First-principles data

Pa-3 CoS2(100) on Cmc21 Cs2Se3(010)
functional: r2SCAN+rVV10 with HSE06 band edges
remark: this method failed a lab check: a barrier's change between two metals on one substrate
electron barrier: 1.06 eV
hole barrier: 0.58 eV

Ag (111)/ScN (001) (rock salt type) stack
functional: r2SCAN+rVV10
remark: this method failed its lab check
work of separation: 1.03 J/m²
work of adhesion (at most twice the metal's surface energy): 1.03 J/m²
contact angle: 100 degrees

ScGa2/Ge (110) Schottky junction
functional: r2SCAN with HSE06 band edges
remark: this method failed its lab check
electron barrier: 0.46 eV
hole barrier: 0.19 eV

Y2C (0001) on a FeAl3Si2 (110) substrate
functional: r2SCAN+rVV10
work of separation: 2.50 J/m²
shortest distance across: 2.79 Å
contact potential: -0.46 eV